Within harmonic transition-state theory on rev-vdW-DF2, the reaction Ru(EtCp)2* → Ru(EtCp)* + (EtCp)* on Ru(0001) precovered with 3.8 CO per nm² (1.59 nm² cell) (remark: this method missed its lab check on clean surfaces' barriers; any barrier to entering the layer is left out; the saddle is mainly another motion than the bond's breaking; may be too fast, as any rise to the separated fragments isn't counted) is found to have a log10 of the probability of reaction per impinging gas molecule at 300 °C, provided the layer does not block it of -0.6.